crystal	system	functional	remark	energy change per unit area [meV/Å^2]
PtSe2 monolayer on a polar CuInP2Se6 monolayer	√3×√3 on 1×1 coincidence cells with 30° rotation, polar layer strained, dipole flipped from away from PtSe2 to toward it	rev-vdW-DF2	not checked against measurements; sensitive to the choice of valence shells	-0.56